According to DFT-LDA, the Fe(0 0 1) surface (Fm-3m) (8.5 Å thick film) (remark: doubtful) has a surface energy γ of 4.06 J m⁻². Experiment gives Fe (δ, Im-3m) a mean surface energy of 1.91 J/m² (at melting point, in argon, zero creep). At the DFT (PBE) level, the CuPt-ordered As2GaIn(11-20) surface (R3m) (6.3 Å thick film) shows a surface energy γ of 0.49 J m⁻². At the r2SCAN meta-GGA level, the O'3-NaNiO2(1 0 0) surface (7.5 Å thick film) (remark: doubtful: the cell's symmetry or starting geometry may have kept it from a lower structure) shows a surface energy γ of 1.52 J m⁻². According to RPBE, the NiSi4Ti(11-20) surface (R-3m) (7.3 Å thick film) (remark: doubtful: it includes the strain energy of another functional's geometry) has a surface energy γ of 1.34 J m⁻². At the DFT (PBE) level, the Al4GaPSb4(11-20) surface (R3m) (4.3 Å thick film) (remark: doubtful: it includes the strain energy of another functional's geometry) shows a surface energy γ of 0.45 J m⁻². At the DFT (PBEsol) level, the GeS3Sn4Te2(0 1 0) surface (R3m) (6.2 Å thick film) shows a surface energy γ of 0.40 J m⁻². At the CHGNet 0.3.0 (machine-learned potential) level, the bcc Mo(1 1 0) surface (11.2 Å thick film) shows a surface energy γ of 1.93 J m⁻². In experiments on Mo (Im-3m), the mean surface energy is 1.96 J/m² (solid-vapor, at the melting point). At the r2SCAN meta-GGA level, the CNTi2(10-10) surface (P-3m1) (5.2 Å thick film) (remark: doubtful: it includes the strain energy of another functional's geometry) shows a surface energy γ of 2.52 J m⁻². According to PBE+D3(BJ), the (110) surface of LiZnN (F-43m) (6.9 Å film) (remark: doubtful: it includes the strain energy of another functional's geometry) has a surface energy γ of 1.55 J m⁻². At the DFT (PBEsol) level, the O4RuTi(0 1 0) surface (Cmmm) (6.6 Å thick film) (remark: doubtful) shows a surface energy γ of 0.66 J m⁻². According to PET-OMat-S (machine-learned potential), the Hf2N4TiZr(0 1 0) surface (C2/m) (4.7 Å thick film) has a surface energy γ of 2.49 J m⁻². According to DFT (PBEsol), the GeSiW(0 1 0) surface (Cmcm) (12.1 Å thick film) (remark: doubtful: it includes the strain energy of another functional's geometry) has a surface energy γ of 2.17 J m⁻². According to PET-OMat-S (machine-learned potential), the hexagonal Si2W(0001) surface (P6222) (11.0 Å thick film) has a surface energy γ of 1.62 J m⁻². According to r2SCAN meta-GGA, the Ag2F(11-20) surface (P-3m1) (5.8 Å thick film) (remark: doubtful: it includes the strain energy of another functional's geometry) has a surface energy γ of 0.77 J m⁻². At the PBE+D3(BJ) level, the (0001) surface of ilmenite-type ZnSnO3 (R-3) (14.3 Å film) (remark: doubtful: it includes the strain energy of another functional's geometry) shows a surface energy γ of 0.69 J m⁻². According to PBE+D3, the (010) surface of SbPO4 (P21/m) (10.9 Å film) (remark: doubtful: it includes the strain energy of another functional's geometry) has a surface energy γ of 0.40 J m⁻². According to SevenNet-0 (machine-learned potential), the IrRu(11-20) surface (P-6m2) (8.1 Å thick film) has a surface energy γ of 2.86 J m⁻². According to DFT (PBE), the Cu3Au-type Ni3Pt(1 1 1) surface (6.3 Å thick film) has a surface energy γ of 1.76 J m⁻². At the r2SCAN meta-GGA level, the CaAl2Si2-type As2BaCd2(10-11) surface (P-3m1) (10.6 Å thick film) (remark: doubtful: it includes the strain energy of another functional's geometry) shows a surface energy γ of 0.39 J m⁻². According to r²SCAN+D4, the monoclinic HNaO(0 1 0) surface (5.1 Å thick film) (remark: doubtful: it includes the strain energy of another functional's geometry) has a surface energy γ of 0.62 J m⁻². At the PBE+rVV10L level, the C11b Ge2Mo(0 0 1) surface (8.2 Å thick film) (remark: doubtful: it includes the strain energy of another functional's geometry) shows a surface energy γ of 1.65 J m⁻². According to MACE-MPA-0 (machine-learned potential), the AlGa2P3(11-20) surface (P3m1) (3.9 Å thick film) has a surface energy γ of 0.70 J m⁻². According to r2SCAN meta-GGA, the NiAs-type STi(10-10) surface (11.0 Å thick film) has a surface energy γ of 1.15 J m⁻². According to DFT (PBE), the (100) surface of RhNiAs (P4/nmm) (8.9 Å film) (remark: doubtful: it includes the strain energy of another functional's geometry) has a surface energy γ of 1.42 J m⁻².